intact Si-O bond near the interface of nitrogen-treated SiO2 on Si(001), 0.9 Å into the amorphous SiO2 from interface 1, total charge 0, reaction: among the atoms of Si-O + HF, a step that breaks F-H and forms Si-F and O-H | DFT-r2SCAN (remark: one path at one site in one model; a more direct path may be much lower; not checked against measurements) | energy at the top of the minimum-energy path relative to the unreacted neutral site and isolated HF: 1.37 eV
an O vacancy near the interface of SiO2 on Si0.5Ge0.5(001) strained to Si, 2.0 Å into the amorphous SiO2 from interface 1, total charge 0, reaction: Si-Si + HF → Si-F + H-Si | DFT-r2SCAN (remark: one path at one site in one model; an end point may not be fully relaxed; more than one step, with one saddle converged; not checked against measurements) | energy at the top of the minimum-energy path relative to the unreacted neutral site and isolated HF: 0.85 eV